compound, space group, measured, method, remark, result
Fe(110) on MgF2(101) (rutile structure), -, -, r²SCAN+rVV10, this method failed a lab check: a work of adhesion's change between two substrates, "work of separation 0.790 J m⁻²; min(W_sep, 2γ_metal) 0.790 J m⁻²; contact angle θ 136 deg"
trigonal CaSb2O6 (11-20) covered by hexagonal Co (10-11), -, -, r²SCAN+rVV10, this method failed a lab check: work of separation, work of separation 2.75 J m⁻²
monolayer PtO2 stacked on monolayer WSeS, -, -, r²SCAN+rVV10, -, interlayer binding energy per unit area 17.7 meV/Å²; interlayer distance d 2.98 Å; interface dipole 0.0916 eV
"tetragonal SrWO4 (001) covered by orthorhombic perovskite NaMgF3 (101), fit 2", -, -, r²SCAN+rVV10, -, work of separation 1.13 J m⁻²; minimum atom–atom distance between film and substrate 2.09 Å; interface dipole 0.158 eV
"4H SiC (0001)A contacted by MAX-phase Ti2GaN (0001), fit 2", -, -, r²SCAN+rVV10 with HSE06 band edges, this method failed a lab check: a barrier's change between two metals on one substrate, ΦBn 1.47 eV; ΦBp 1.67 eV
tetragonal Si3Ge (110) [diamond structure (100)] covered by cubic CaS (100), -, -, r²SCAN+rVV10, -, work of separation 0.761 J m⁻²; minimum atom–atom distance between film and substrate 2.33 Å; interface dipole -2.21 eV
ZnTe/Hg0.1875Cd0.5Mg0.3125S0.5Se0.5 on InP(001), -, -, HSE06 + SOC, -, conduction band discontinuity ΔEc (positive if higher in Hg0.1875Cd0.5Mg0.3125S0.5Se0.5) -1.45 eV; valence band discontinuity ΔEv (positive if higher in ZnTe) 1.29 eV; computed bandgap of ZnTe 2.02 eV; computed bandgap of Hg0.1875Cd0.5Mg0.3125S0.5Se0.5 1.86 eV
Fm-3m TaN(100) on Fm-3m CaO(100), -, -, r²SCAN+rVV10, -, minimum atom–atom distance between film and substrate 2.10 Å; interface dipole 1.76 eV
Fm-3m NaCl(100) on I4/mmm La2O2Te(102), -, -, r²SCAN+rVV10 with HSE06 band edges, -, valence band discontinuity ΔEv (positive if higher in NaCl) -3.69 eV; conduction band discontinuity ΔEc (positive if higher in NaCl) 0.375 eV
Ruddlesden-Popper Al2La2O7Sr, I4/mmm, -, DFT (r2SCAN), -, mass per unit volume 6.09 g/cm³; energy relative to competing phases 8 meV atom⁻¹; atomization energy per atom 6.57 eV per atom
monolayer Mo0.75W0.25Se2 stacked on monolayer MoSeS, -, -, r²SCAN+rVV10 with HSE06 band edges, this method failed a lab check: barrier for holes, valence band discontinuity ΔEv (positive if higher in MoSeS) -0.739 eV
O2Si(11-21) surface, P6_1, O2Si (phase not stated): mean surface energy 0.287 J/m², DFT (r2SCAN), may be polar, E_surf 1.8 J m⁻²